First-principles data

Crystal  Symmetry  Functional  Result
Ti2NbVS8  Pmmm  DFT-LDA  density of states within about 0.4 eV of the Fermi energy 0.509 states/eV per atom; largest single-site spin moment (m_max) 0.000 μ_B
trigonal Mo2TaN3  P-3m1  DFT (PBEsol)  density of states within about 0.4 eV of the Fermi energy 0.417 states/eV per atom; energy relative to the P-6m2 ordering 1.422 meV atom⁻¹